Simulation summary

Formula; Case; Theory; Remark; Result
SiO2(101) (α-cristobalite) terminated by 2.4 OH and 2.4 trimethylsilyloxy groups per nm²; band of the antisymmetric deformation of CH3 bonded to Si (6 modes per cell) at the reacting site after the step O-H* + HfCl4 → O-HfCl3* + HCl, cell covering 1.6 square nanometres; DFT (PBEsol); "not checked against measurements; one of several forms of this termination; the product may have lower forms; rough, from few k-points"; infrared intensity (per cell, summed over both in-plane directions) 61 km/mol
bare molybdenum (110) substrate; "band of the bend of CH bonded to two C and Mo (mixed with the C-C stretch of CH bonded to two C and Mo; the highest in wavenumber of 6 such; one mode per cell) at the reacting site after the step aniline → NHPh* + H* (aniline dissociates at a bond to H), cell covering 1.1 square nanometres"; rev-vdW-DF2; "not checked against measurements; the product may have lower forms"; infrared intensity (per cell, field normal to the surface) 0.0 km/mol